Calculated properties

formula	symmetry	system	theory	remark	result
monoclinic HfO2	-	pair made of substitutional C on the O site and a H interstitial defect (C_O–H_i), O site (3 × Hf, 2.04–2.14 Å), q = +1	r²SCAN	-	QTAIM charge of a single O atom 3.3 Å away from the defect centre -1.30 e; QTAIM charge of a single Hf atom 3.6 Å away from the defect centre 2.65 e; QTAIM charge of a single O atom 4.2 Å away from the defect centre -1.35 e; QTAIM charge of a single O atom 4.7 Å away from the defect centre -1.34 e; QTAIM charge of a single O atom 5.0 Å away from the defect centre -1.34 e
amorphous SiO2 with 4.1 OH per nm²	-	surface O atom (bonded to H and Si, and to B of the adsorbate; donating an H bond to O; 0.2 Å below the adsorbate-free surface's top heavy atom) beside intact adsorbed BCl3, coverage 0.69 per nm²	r²SCAN on r²SCAN+rVV10 geometries	one small patch, and a learned potential made the glass; the surface is metastable, as it has a lower form	O Bader charge (ground state) -1.56 e; Bader charge of O with the core hole (hole charge included) -0.91 e
monoclinic InGaZnO4	No. 10	substitutional W on the Ga site (W_Ga), Ga/Zn row ordering, q = +3	r²SCAN	-	O Bader charge averaged over 3 atoms of the type with the lower signed value among 2 types 1.8 Å from the defect center -1.15 e; Bader charge of one O atom 1.8 Å from the defect center (higher value of the 2 types at that distance) -1.10 e; QTAIM charge of a single O atom 2.1 Å away from the defect centre -1.29 e; QTAIM charge of a single Ga atom 3.3 Å away from the defect centre 1.90 e; Zn Bader charge averaged over 6 atoms located 3.4 Å from the center of the defect 1.33 e; Ga Bader charge averaged over 2 atoms located 3.4 Å from the center of the defect 1.93 e
a-Al2O3 (7.2 OH/nm²)	-	O atom (bonded to C, and to Al of the surface) of intact adsorbed benzaldehyde, adsorbed at an areal density of 0.90/nm²	r²SCAN on r²SCAN+rVV10 geometries	one small patch, and a learned potential made the glass; the surface is metastable, as it has a lower form	O Bader charge (ground state) -1.25 e